DFT results

compound & space group & functional & formation energy [eV per atom] \\
\hline
KBaMnBr5 & C2/c & r2SCAN+U+rVV10 & -1.8 \\
LiCdNbO4 & Cmcm & r2SCAN meta-GGA & -2.3 \\